Simulation summary

r2SCAN meta-GGA predicts that Al2Zr3 (#136) has a highest phonon energy of 49 meV.

r2SCAN meta-GGA gives Sc5Ru4Pd (P4/mmm) a highest phonon energy of 40 meV.

r2SCAN meta-GGA gives LaAg2Zn3 (P6/mmm) a highest phonon energy of 26 meV.

r2SCAN meta-GGA predicts that Er4Ni2InGe4 (C2/m) has a highest phonon energy of 32 meV.